- As3Ba2Fe2GeZn2 (Pm): r²SCAN ρ 6.08 g/cm3, energy relative to the most stable decomposition products 93 meV per atom, E_coh 3.50 eV per atom, electronic density of states at the Fermi level N(EF) 0.20 per eV per atom